With HSE06 on r2SCAN geometries, we obtain for a Zn atom (neighbours O at 1.92, 1.97, 1.97 and 2.09 Å; nearest metal Zn at 2.89 Å; 2.38 Å from the defect) at interstitial H (charge 0; as H on metal; nearest metals Zn at 1.8 Å, Zn at 1.8 Å, Zn at 2.4 Å, Zn at 3.0 Å and Zn at 3.1 Å) in In-Zn-O in the amorphous phase (In:Zn at. ratio 1:3) (remark: a learned potential made the glass; the structure isn't a minimum in HSE06; the isotropic part lacks core polarization; this form is never the stable one in HSE06) an isotropic ⁶⁷Zn hyperfine coupling constant of -13.1 MHz, a principal value of A(⁶⁷Zn) with the smallest magnitude of -12.6 MHz, a ⁶⁷Zn hyperfine principal value (intermediate in magnitude) of -12.8 MHz and a ⁶⁷Zn hyperfine tensor eigenvalue of greatest magnitude of -13.7 MHz.
Calculations on a Zn atom (neighbours O at 1.86, 1.93 and 2.20 Å; nearest metal Ga at 2.62 Å; 1.65 Å from the defect) with the most spin in its sphere at an O vacancy (charge +1; the missing O was bonded to 1 Ga and 2 Zn; nearest metals Zn at 1.6 Å, Ga at 2.0 Å, Zn at 2.2 Å, Ga at 3.2 Å and In at 3.6 Å) in amorphous mixed oxide of indium, gallium and zinc in the atomic proportions 1:4:1 with HSE06 on r2SCAN geometries (remark: not checked against measurements; a learned potential made the glass; the isotropic part lacks core polarization; this form is never the stable one in HSE06) yield an isotropic ⁶⁷Zn hyperfine coupling constant of 345 MHz, a principal value of A(⁶⁷Zn) with the smallest magnitude of 331 MHz, a ⁶⁷Zn hyperfine principal value (intermediate in magnitude) of 335 MHz and a ⁶⁷Zn hyperfine tensor eigenvalue of greatest magnitude of 370 MHz.
Calculations on a Zn atom (neighbours O at 1.94, 1.95 and 1.96 Å; H at 1.75 Å; nearest metal Ga at 2.88 Å; 1.75 Å from the defect) at interstitial H (charge 0; as H on metal; nearest metals Zn at 1.7 Å, Zn at 1.7 Å, Ga at 2.8 Å, Zn at 2.8 Å and Zn at 3.1 Å) in amorphous mixed oxide of indium, gallium and zinc in the atomic proportions 1:3:6 with HSE06 on r2SCAN geometries (remark: a learned potential made the glass; the structure isn't a minimum in HSE06; the isotropic part lacks core polarization; this form is never the stable one in HSE06) yield an isotropic ⁶⁷Zn hyperfine coupling constant of -28.4 MHz, a principal value of A(⁶⁷Zn) with the smallest magnitude of -11.7 MHz, a ⁶⁷Zn hyperfine principal value (intermediate in magnitude) of -36.5 MHz and a ⁶⁷Zn hyperfine tensor eigenvalue of greatest magnitude of -37.2 MHz.
Calculations on a Zn atom (neighbours O at 2.02, 2.06, 2.09, 2.17 and 2.19 Å; H at 1.92 Å; nearest metal Ga at 2.84 Å; 1.92 Å from the defect) at interstitial H (charge 0; as H on metal; nearest metals Zn at 1.9 Å, In at 2.0 Å, Ga at 2.6 Å, In at 2.9 Å and Zn at 3.0 Å) in amorphous mixed oxide of indium, gallium and zinc in the atomic proportions 3:1:2 with HSE06 on r2SCAN geometries (remark: a learned potential made the glass; the structure isn't a minimum in HSE06; the isotropic part lacks core polarization; this form is never the stable one in HSE06) yield an isotropic ⁶⁷Zn hyperfine coupling constant of -39.2 MHz, a principal value of A(⁶⁷Zn) with the smallest magnitude of -28.5 MHz, a ⁶⁷Zn hyperfine principal value (intermediate in magnitude) of -40.6 MHz and a ⁶⁷Zn hyperfine tensor eigenvalue of greatest magnitude of -48.5 MHz.
With HSE06 on r2SCAN geometries, we obtain for a Zn atom (neighbours O at 1.93, 2.01 and 2.02 Å; H at 1.68 and 1.99 Å; nearest metal Zn at 2.65 Å; 1.68 Å from the defect) at an O vacancy holding two H (charge +1; as two H on metals; the missing O was bonded to 1 In and 3 Zn; nearest metals Zn at 1.8 Å, Zn at 1.9 Å, Zn at 2.1 Å, In at 2.6 Å and Ga at 3.2 Å) in amorphous mixed oxide of indium, gallium and zinc in the atomic proportions 1:1:4 (remark: a learned potential made the glass; the isotropic part lacks core polarization; this form is never the stable one in HSE06) an isotropic ⁶⁷Zn hyperfine coupling constant of -4.7 MHz, a principal value of A(⁶⁷Zn) with the smallest magnitude of -5.6 MHz, a ⁶⁷Zn hyperfine principal value (intermediate in magnitude) of 8.2 MHz and a ⁶⁷Zn hyperfine tensor eigenvalue of greatest magnitude of -16.7 MHz.
Calculations on a Zn atom (neighbours O at 1.88, 1.92 and 1.97 Å; nearest metal In at 3.00 Å; 2.42 Å from the defect) at an O vacancy (charge +1; the missing O was bonded to 1 In and 2 Zn; nearest metals Zn at 1.9 Å, In at 2.0 Å, Zn at 2.4 Å, Zn at 2.8 Å and In at 3.4 Å) in amorphous mixed oxide of indium, gallium and zinc in the atomic proportions 1:1:2 with LAK on r2SCAN geometries (remark: not checked against measurements; a learned potential made the glass; the isotropic part lacks core polarization; this form is never the stable one in HSE06) yield an isotropic ⁶⁷Zn hyperfine coupling constant of 13.5 MHz, a principal value of A(⁶⁷Zn) with the smallest magnitude of 9.9 MHz, a ⁶⁷Zn hyperfine principal value (intermediate in magnitude) of 11.7 MHz and a ⁶⁷Zn hyperfine tensor eigenvalue of greatest magnitude of 18.9 MHz.
Calculations on a Zn atom (neighbours O at 1.98, 2.00, 2.03, 2.10 and 2.40 Å; nearest metal Ga at 2.88 Å; 4.21 Å from the defect) at an O vacancy holding two H (charge +1; as two H on metals; the missing O was bonded to 2 In, 1 Ga and 1 Zn; nearest metals In at 2.1 Å, Zn at 2.2 Å, Ga at 2.3 Å, In at 2.7 Å and Zn at 3.1 Å) in amorphous InGaZnO4 with LAK on r2SCAN geometries (remark: a learned potential made the glass; the structure isn't a minimum in HSE06; the isotropic part lacks core polarization; this form is never the stable one in HSE06) yield an isotropic ⁶⁷Zn hyperfine coupling constant of 11.5 MHz, a principal value of A(⁶⁷Zn) with the smallest magnitude of 8.9 MHz, a ⁶⁷Zn hyperfine principal value (intermediate in magnitude) of 10.2 MHz and a ⁶⁷Zn hyperfine tensor eigenvalue of greatest magnitude of 15.3 MHz.
With HSE06 on r2SCAN geometries, we obtain for a Zn atom (neighbours O at 1.90, 2.01, 2.02 and 2.05 Å; H at 1.71 Å; nearest metal Zn at 2.88 Å; 1.71 Å from the defect) at an O vacancy holding two H (charge +1; as two H on metals; the missing O was bonded to 2 In and 1 Ga; nearest metals Ga at 1.7 Å, In at 2.1 Å, Zn at 3.1 Å, In at 3.3 Å and Zn at 3.3 Å) in amorphous mixed oxide of indium, gallium and zinc in the atomic proportions 5:1:6 (remark: a learned potential made the glass; the structure isn't a minimum in HSE06; the isotropic part lacks core polarization; this form is never the stable one in HSE06) an isotropic ⁶⁷Zn hyperfine coupling constant of -62.3 MHz, a principal value of A(⁶⁷Zn) with the smallest magnitude of -40.2 MHz, a ⁶⁷Zn hyperfine principal value (intermediate in magnitude) of -64.6 MHz and a ⁶⁷Zn hyperfine tensor eigenvalue of greatest magnitude of -82.3 MHz.
With HSE06 on r2SCAN geometries, we obtain for a Zn atom (neighbours O at 1.89, 1.93 and 2.03 Å; H at 1.66 Å; nearest metal Zn at 2.90 Å; 1.66 Å from the defect) at interstitial H (charge 0; as H on metal; nearest metals Zn at 1.7 Å, Zn at 1.8 Å, Zn at 2.5 Å, Zn at 3.1 Å and In at 3.3 Å) in In-Zn-O in the amorphous phase (In:Zn at. ratio 1:2) (remark: a learned potential made the glass; the structure isn't a minimum in HSE06; the isotropic part lacks core polarization; this form is never the stable one in HSE06) an isotropic ⁶⁷Zn hyperfine coupling constant of -8.4 MHz, a principal value of A(⁶⁷Zn) with the smallest magnitude of 8.3 MHz, a ⁶⁷Zn hyperfine principal value (intermediate in magnitude) of -13.2 MHz and a ⁶⁷Zn hyperfine tensor eigenvalue of greatest magnitude of -20.4 MHz.
With HSE06 on r2SCAN geometries, we obtain for a Zn atom (neighbours O at 1.89, 1.95, 1.97 and 2.08 Å; nearest metal Ga at 3.04 Å; 4.85 Å from the defect) at an O vacancy (charge +1; the missing O was bonded to 2 Ga and 2 Zn; nearest metals Ga at 1.7 Å, Zn at 2.4 Å, Zn at 2.7 Å, Ga at 2.9 Å and Zn at 3.3 Å) in Ga-Zn-O in the amorphous phase (Ga:Zn at. ratio 1:2) (remark: not checked against measurements; a learned potential made the glass; it may ionize in a larger cell; the isotropic part lacks core polarization; this form is never the stable one in HSE06) an isotropic ⁶⁷Zn hyperfine coupling constant of 11.1 MHz, a principal value of A(⁶⁷Zn) with the smallest magnitude of 10.4 MHz, a ⁶⁷Zn hyperfine principal value (intermediate in magnitude) of 10.8 MHz and a ⁶⁷Zn hyperfine tensor eigenvalue of greatest magnitude of 12.1 MHz.
Calculations on a Zn atom (neighbours O at 1.91, 1.96, 2.06 and 2.07 Å; nearest metal Zn at 2.64 Å; 4.39 Å from the defect) at an O vacancy holding one H (charge 0; as H on metal; the missing O was bonded to 2 Ga and 2 Zn; nearest metals Ga at 1.6 Å, Ga at 1.7 Å, Zn at 2.1 Å, Zn at 2.4 Å and Zn at 2.9 Å) in Ga-Zn-O in the amorphous phase (Ga:Zn at. ratio 1:1) with HSE06 on r2SCAN geometries (remark: not checked against measurements; a learned potential made the glass; the isotropic part lacks core polarization; this form is never the stable one in HSE06) yield an isotropic ⁶⁷Zn hyperfine coupling constant of 26.6 MHz, a principal value of A(⁶⁷Zn) with the smallest magnitude of 25.7 MHz, a ⁶⁷Zn hyperfine principal value (intermediate in magnitude) of 25.8 MHz and a ⁶⁷Zn hyperfine tensor eigenvalue of greatest magnitude of 28.2 MHz.
Calculations on a Zn atom (neighbours O at 1.93, 2.05 and 2.08 Å; nearest metal Zn at 2.82 Å; 2.65 Å from the defect) with the most spin in its sphere at an O vacancy holding one H (charge 0; as H on metal; the missing O was bonded to 2 Ga and 1 Zn; nearest metals Ga at 1.8 Å, Ga at 1.9 Å, Zn at 2.6 Å, Ga at 3.5 Å and Zn at 3.6 Å) in amorphous mixed oxide of indium, gallium and zinc in the atomic proportions 1:3:2 with HSE06 on r2SCAN geometries (remark: not checked against measurements; a learned potential made the glass; the isotropic part lacks core polarization; this form is never the stable one in HSE06) yield an isotropic ⁶⁷Zn hyperfine coupling constant of 425 MHz, a principal value of A(⁶⁷Zn) with the smallest magnitude of 415 MHz, a ⁶⁷Zn hyperfine principal value (intermediate in magnitude) of 416 MHz and a ⁶⁷Zn hyperfine tensor eigenvalue of greatest magnitude of 446 MHz.
Calculations on a Zn atom (neighbours O at 1.88, 1.95 and 1.96 Å; H at 1.73 Å; nearest metal Zn at 2.89 Å; 1.73 Å from the defect) at an O vacancy holding one H (charge 0; as H on metal; the missing O was bonded to 3 In; nearest metals In at 1.9 Å, In at 2.1 Å, In at 2.5 Å, Zn at 2.6 Å and In at 3.6 Å) in amorphous mixed oxide of indium, gallium and zinc in the atomic proportions 3:1:1 with r²SCAN (remark: not checked against measurements; a learned potential made the glass; the isotropic part lacks core polarization; this form is never the stable one in HSE06) yield an isotropic ⁶⁷Zn hyperfine coupling constant of 8.4 MHz, a principal value of A(⁶⁷Zn) with the smallest magnitude of 6.0 MHz, a ⁶⁷Zn hyperfine principal value (intermediate in magnitude) of 7.4 MHz and a ⁶⁷Zn hyperfine tensor eigenvalue of greatest magnitude of 11.9 MHz.
Calculations on a Zn atom (neighbours O at 1.93, 1.97, 2.00 and 2.13 Å; nearest metal Zn at 3.00 Å; 4.0 Å from the defect) at interstitial H (charge 0; as H on metal; nearest metals Zn at 1.7 Å, In at 2.1 Å, In at 3.0 Å, In at 3.1 Å and In at 3.2 Å) in In-Zn-O in the amorphous phase (In:Zn at. ratio 5:1) with LAK on r2SCAN geometries (remark: a learned potential made the glass; the structure isn't a minimum in HSE06; the isotropic part lacks core polarization; this form is never the stable one in HSE06) yield an isotropic ⁶⁷Zn hyperfine coupling constant of -10.7 MHz, a principal value of A(⁶⁷Zn) with the smallest magnitude of -4.6 MHz, a ⁶⁷Zn hyperfine principal value (intermediate in magnitude) of -13.1 MHz and a ⁶⁷Zn hyperfine tensor eigenvalue of greatest magnitude of -14.4 MHz.
Calculations on a Zn atom (neighbours O at 1.82 and 1.97 Å; nearest metal Ga at 2.58 Å; 1.52 Å from the defect) with the most spin in its sphere at an O vacancy (charge +1; the missing O was bonded to 1 Ga and 2 Zn; nearest metals Zn at 1.5 Å, Ga at 2.0 Å, Zn at 2.8 Å, Ga at 3.0 Å and Zn at 3.1 Å) in amorphous Ga-Zn oxide (Ga:Zn = 2:1) with r²SCAN (remark: not checked against measurements; a learned potential made the glass; the isotropic part lacks core polarization; this form is never the stable one in HSE06) yield an isotropic ⁶⁷Zn hyperfine coupling constant of 381 MHz, a principal value of A(⁶⁷Zn) with the smallest magnitude of 366 MHz, a ⁶⁷Zn hyperfine principal value (intermediate in magnitude) of 375 MHz and a ⁶⁷Zn hyperfine tensor eigenvalue of greatest magnitude of 404 MHz.
With r²SCAN, we obtain for a Zn atom (neighbours O at 1.95, 1.95, 1.97 and 2.00 Å; nearest metal Zn at 2.77 Å; 2.76 Å from the defect) at interstitial H (charge 0; as H on metal; nearest metals Zn at 1.7 Å, Zn at 1.7 Å, Zn at 2.6 Å, Zn at 2.8 Å and Zn at 2.9 Å) in amorphous In-Zn oxide (In:Zn = 1:5) (remark: a learned potential made the glass; the isotropic part lacks core polarization; this form is never the stable one in HSE06) an isotropic ⁶⁷Zn hyperfine coupling constant of -5.8 MHz, a principal value of A(⁶⁷Zn) with the smallest magnitude of -5.5 MHz, a ⁶⁷Zn hyperfine principal value (intermediate in magnitude) of -5.8 MHz and a ⁶⁷Zn hyperfine tensor eigenvalue of greatest magnitude of -6.1 MHz.